Ba4Sb6O19 (No. 197) / r2SCAN / mean Ba Bader volume: 24.6 Å³ / mean Sb Bader volume: 8.9 Å³ / mean O Bader volume: 14.7 Å³
K2CaCdBi2 (Ibam) / r2SCAN shifted to the HSE06 gap+SOC / calculated onset–gap separation (E_onset − E_gap): 0.17 eV / absorption threshold for vertical transitions at α = 10 μm⁻¹: 1.48 eV / α_direct at λ = 589 nm: 24 per μm / photovoltaic efficiency limit of a 0.5 μm film from direct optical transitions: 16.8 %
C10H8Dy2N4O14S (No. 15) / HSE06 (remark: 4f levels left out) / calculated electronic band gap: 4.52 eV
CaNi2Cu3 (P6/mmm) / r2SCAN / modulus of rigidity: 56.6 GPa / elastic modulus (E): 147 GPa / Poisson's ratio ν: 0.30 / ρ: 6.87 g/cc / bulk modulus B: 119 GPa / universal anisotropy: 0.16